tetragonal Be4KAs3 (P4/mmm)
functional: AM05
mean electron effective mass: 0.40 electron masses

cubic HfK2PoO6 (Fm-3m)
functional: HSE06
mean electron effective mass: 0.35 electron masses

Ruddlesden–Popper Sr3Ti2O7 (I4/mmm), -3% biaxial strain in the (110) plane
functional: PBEsol
mean electron effective mass: 0.56 electron masses

wolframite-type WMgO4, uniaxial strain ε = +1.5% along [100]
functional: mBJ
mean electron effective mass: 3.23 electron masses

orthorhombic MgPb2Se3 (Immm), +3% (001) biaxial strain
functional: r²SCAN
remark: doubtful
mean electron effective mass: 0.21 electron masses

C14H14Cl2HgN2O (P-1)
functional: TASK
remark: doubtful
mean electron effective mass: 5.16 electron masses

monoclinic C12H32N2Se9 (C2)
functional: r²SCAN+D3(BJ)
mean electron effective mass: 3.76 electron masses

cubic MoRb4S4 (P-43m)
functional: WC
remark: doubtful: the gap is so narrow that the bands may be inverted
mean electron effective mass: 0.96 electron masses

tetragonal C5H5NO (P4_12_12), under an applied pressure of 4 GPa
functional: HSE06+D3
remark: doubtful
mean electron effective mass: 2.29 electron masses

tetragonal Mn3BeTe4 (P-4m2), [110] axis strained by +2.25%, remaining dimensions unchanged
functional: r²SCAN
mean electron effective mass: 2.52 electron masses

orthorhombic Be2Cd3Te5 (Imm2)
functional: TASK
mean electron effective mass: 0.18 electron masses

In2Al4As5Sb (P3m1)
functional: SCAN+rVV10
mean electron effective mass: 0.07 electron masses